We ran DFT-HSE06 on tetragonal SrY3V4O16 in P-4m2 and found that its computed E_g is 0.21 eV. We ran r2SCAN+rVV10 on orthorhombic Rb2AgCaI5 in Cmc2_1 and found that its mean atomic volume is 39.8 Å³/atom.